Calculated properties

Ge(100)-(2×1), with one H on each dimer atom, etch step (*Ge)2(*GeH)GeH + HF(g) + H2O(g) → (*Ge)2(*GeH)GeF + H2(g) + H2O(g) (HF replacing H, with H2O as the proton's relay), 1.28 nm² cell by rev-vdW-DF2//r²SCAN+rVV10 (remark: not checked against measurements) → co-adsorption energy of the two reactant molecules (negative if bound) -0.74 eV, overall reaction energy (isolated reactants to isolated products) -0.40 eV, reaction energy before product desorption (relative to isolated reactants) -0.88 eV, total desorption energy of the two gaseous products 0.48 eV
acetone adsorbed on Si(100)-(2×1), with one H on each dimer atom, coverage 0.85 per nm², reacted: C3H7O (with H from the surface, on Si) by RPBE-D3//r²SCAN+rVV10 (remark: not checked against measurements; other products may be lower) → adsorption energy of the reacted state relative to the gas-phase molecule (negative if exothermic) -1.38 eV
surface reaction SiClI₂_ads → SiClI_ads + I_ads on NiSi(111), Ni/Si termination by rev-vdW-DF2 (remark: not checked against measurements; the surface itself rearranges; a bond is so stretched that an adsorbate may be little more than its pieces) → reaction energy with each species adsorbed separately -0.74 eV
interstitial O near the interface of SiO2 on Si3N4, 0.5 Å into the amorphous Si3N4 from interface 1, bonded to 2 Si at charge +1, bonded to 2 Si at charge -2 by HSE06 (remark: one site in one model; the defect moves or rebonds away from this site; its depth differs with its charge; this method missed its lab check; includes rebonding) → ΔQ (0/-1) 20.6 amu^½ Å